We ran DFT (r2SCAN) on Al-site Si (next to 10 Al and 3 Co) in Co2Al5 (P6_3/mmc) (1/20 substitution) and found that its lattice constant a is 7.579 Å, its lattice constant c is 7.509 Å, its mean distance from the doped site to its 13 nearest neighbours is 2.769 Å and its change in volume per atom is -0.430 %.
We ran DFT-PBE on Si-site Sb (site 2 of 2) in GeSi5N8 (I-4) (1/10 substitution) and found that its lattice constant a is 6.661 Å, its lattice constant c is 6.676 Å, its mean distance from the doped site to its 4 nearest neighbours is 2.099 Å and its change in volume per atom is 5.143 %.